Computed values

When the tantalum-hydrogen pair (Ta_Hf–H_i) in monoclinic hafnium oxide (P2_1/c) (charge -1, spin 1/2, about C1 symmetry, nucleus: H with 1 Ta at 1.79 Å and 1 Hf at 2.18 Å, part of the defect, 1.79 Å from the atom with the most spin) is calculated with DD-PBE0 on HSE06 geometries, the isotropic ¹H hyperfine coupling a is -23.1 MHz, the axial ¹H hyperfine coupling b (A∥ = a + 2b) is 7.32 MHz and the net spin on the atom (in its Voronoi cell) is 0.004 electrons.

We ran PBEsol on HSE06 geometries on La on Hf's site next to interstitial H in HfSiO4 (I41/amd) (charge +1, spin 1/2, about C1 symmetry, nucleus: H with 1 O at 0.99 Å and 1 La at 2.64 Å, part of the defect, 6.73 Å from the atom with the most spin) (remark: the defect's images may have set the spin's place) and found that its isotropic ¹H hyperfine coupling a is 0.03 MHz, its axial ¹H hyperfine coupling b (A∥ = a + 2b) is 0.27 MHz and its net spin on the atom (in its Voronoi cell) is 0.000 electrons.

We ran HSE06 on the hydrogen-hydrogen pair (H_i–H_i) in zircon (ZrSiO4) (charge +1, spin 1/2, about C1 symmetry, nucleus: H with 1 O at 0.99 Å, part of the defect, 2.6 Å from the atom with the most spin) (remark: this charge is never the stable one) and found that its isotropic ¹H hyperfine coupling a is 12.7 MHz, its axial ¹H hyperfine coupling b (A∥ = a + 2b) is 4.12 MHz, its net spin on the atom (in its Voronoi cell) is 0.016 electrons and its net s spin on the atom (in its PAW sphere) is 0.003 electrons.

We ran r2SCAN on HSE06 geometries on La on Zr's site next to interstitial H in monoclinic ZrO2 (P21/c) (charge -1, spin 1/2, about C1 symmetry, nucleus: H with 1 O at 0.98 Å and 2 Zr at 2.37 to 2.49 Å, part of the defect, 2.37 Å from the atom with the most spin) (remark: this charge is never the stable one) and found that its isotropic ¹H hyperfine coupling a is 22.9 MHz, its axial ¹H hyperfine coupling b (A∥ = a + 2b) is 2.36 MHz and its net spin on the atom (in its Voronoi cell) is 0.017 electrons.